Simulation summary

When Ca₂SnO₄ (space group Imma) is calculated with DFT-r2SCAN, the shortest Sn–O bond length is 2.04 angstrom and the shortest Ca–O bond length is 2.19 angstrom.

When SrSiTeO₆ (space group P312) is calculated with DFT-r2SCAN, the shortest Si–O bond length is 1.80 angstrom, the shortest Te–O bond length is 1.93 angstrom and the shortest Sr–O bond length is 2.53 angstrom.

When Ga2V2O7 (space group C2/c) is calculated with r2SCAN+U, the shortest V–O bond length is 1.73 angstrom and the shortest Ga–O bond length is 1.83 angstrom.

We ran DFT-r2SCAN on YRuGa₃ (space group Pm-3m) and found that its shortest Ru–Ga bond length is 2.65 angstrom and its shortest Y–Ga bond length is 2.95 angstrom.

When AuSbTe (space group C2/c) is calculated with r2SCAN+rVV10, the shortest Au–Sb bond length is 2.70 angstrom and the shortest Au–Te bond length is 2.74 angstrom.

When ZnScMo3O8 (space group Cc) is calculated with r2SCAN+U, the shortest Mo–O bond length is 1.95 angstrom, the shortest Zn–O bond length is 1.96 angstrom and the shortest Sc–O bond length is 2.06 angstrom.

When Ni2O(SO4) (space group C2/m) is calculated with r2SCAN+U, the shortest S–O bond length is 1.45 angstrom and the shortest Ni–O bond length is 1.91 angstrom.

We ran r2SCAN+U on CuCr₂O₆ (space group P-1) and found that its shortest Cr–O bond length is 1.61 angstrom and its shortest Cu–O bond length is 1.93 angstrom.